Simulation summary

| Formula | Symmetry | Case | Method | Result |
|---|---|---|---|---|
| monoclinic Ag2CuSn | P2_1/m, monoclinic | - | GGA-PBEsol | a-axis lattice constant 4.877 Å; length of lattice vector b 4.575 Å; lattice parameter c 6.017 Å; ρ_calc 9.845 g/cm3; average distance from each atom to its closest neighbor 2.742 Å; β angle of the conventional unit cell 90.05 ° |
| rhombohedral Ta8C5 | R-3m, rhombohedral | neutral tantalum vacancy (3-fold site), 26-atom host supercell | BLYP | electronic density of states near the Fermi level (within about 0.4 eV) 0.437 states/eV per atom |
| monoclinic LaYNb2O8 | C2, monoclinic | neutral yttrium antisite on the niobium site (site 1 of 2), 24-atom cell, μ_i = μ_i(pure element) | MACE-MPA-0 (machine-learned potential) | E_f 2.53 eV |
| tetragonal diplatinum silicide | - | neutral native silicon interstitial, 24-atom host supercell | GGA-PBE | electronic density of states near the Fermi level (within about 0.4 eV) 0.388 states/eV per atom |